Simulation summary

PBEsol gives the (110) surface of Bi2Pd [Fm-3m] (11.9 Å film) a work function of 4.21 eV. r2SCAN gives the (100) face of hafnium vanadium germanide (HfVGe) [No. 129] (3.7-Å-thick slab) a work function of 3.91 eV.